{"formula": "ZrRhAs", "sg": "Pnma", "case": "(010) surface, 7.8 Å film", "xc": "WC", "work function [eV]": 4.28}
{"formula": "TlPO3", "sg": "P21/c, #14", "case": "(001) surface, slab thickness = 18.1 Å", "xc": "HSE12s", "ionization energy [eV]": 7.57}
{"formula": "Rb2MnF5", "sg": "P4/mmm, #123", "xc": "DFT (PBEsol)", "remark": "not the ground state", "net moment [μB/atom]": 0.50}
{"formula": "MgSc3Ir2", "sg": "P4/mmm, #123", "case": "(110) surface, slab thickness = 6.6 Å", "xc": "DFT (r2SCAN)", "remark": "doubtful", "density of states within about 0.2 eV of the Fermi level [states/eV per atom]": 0.860}
{"formula": "monoclinic PbSeO4", "case": "(001) surface, slab thickness = 7.0 Å", "xc": "hybrid DFT (HSE06)", "surface energy [J/m2]": 0.21}
{"formula": "SnGe8C", "sg": "Cm, #8", "case": "neutral Ge vacancy (site 5 of 8), 30-atom supercell", "xc": "GFN1-xTB (tight binding)", "remark": "doubtful: the cells may differ in a second way, such as a distortion that only some of them made, so their differences needn't come from the stated change", "density of states within about 0.4 eV of the Fermi level [states/eV per atom]": 0.324}
{"formula": "Ti2VMo2", "sg": "R-3m", "case": "(0001) surface, 4.5 Å film", "xc": "hybrid DFT (HSE06)", "work function [eV]": 3.46}
{"formula": "Y2PdAuAl4", "sg": "Amm2", "case": "(010) surface, 4.3 Å film", "xc": "hybrid DFT (HSE06)", "remark": "doubtful: it includes the strain energy of another functional's geometry", "surface energy [J/m2]": 1.48}
{"formula": "NiAs-type PtSn", "xc": "r2SCAN+rVV10", "density of states within about 0.4 eV of the Fermi level [states/eV per atom]": 0.344}
{"formula": "Ba3Zr2PbO9", "sg": "P-3m1", "xc": "DFT (PBEsol)", "shear modulus (Hill average) [GPa]": 84.37, "Young's modulus (Hill average) [GPa]": 213.0, "elastic constant C11 [GPa]": 258.4, "elastic constant C12 [GPa]": 90.72, "elastic constant C13 [GPa]": 98.58, "elastic constant C33 [GPa]": 250.2}
{"formula": "BaS2", "sg": "C2/c", "xc": "PET-OMAD-S+D3(BJ) (machine-learned potential)", "energy of formation [eV/atom]": -1.63}
{"formula": "IrRh5Co8", "sg": "C2, #5", "xc": "DFT (PBEsol)", "energy of formation [eV/atom]": 0.07}